First-principles data

According to r2SCAN ΔSCF on r2SCAN+rVV10 geometries, a surface Mo atom (bonded to 10 Mo, and to Mo of the adsorbate; 0.1 Å below the adsorbate-free surface's top heavy atom; one of 2 alike) beside the adsorbed product of the step MoCl3* → MoCl2* + Cl* (earlier: MoCl5 dissociates at its bond to Cl, then the fragment gives Cl to the face) on clean Mo(110) (surface concentration Γ = 0.89 nm⁻²) (remark: its lab check passed, but had no case like this; the product may have lower forms) has a core-level Mo 3d5/2 binding energy (from the Fermi level, calibrated to one measured line) of 227.44 eV, a core-level Mo 3d5/2 binding-energy shift (relative to the substrate's own line) of -0.45 eV, an initial-state part of the Mo 3d5/2 shift (relative to the substrate's own line) of -0.52 eV and a final-state (screening) part of the Mo 3d5/2 shift (relative to the substrate's own line) of 0.07 eV.